Simulation summary

tetragonal AgZnNO4 [I-4, tetragonal] by r2SCAN meta-GGA → volume 12 Å³/atom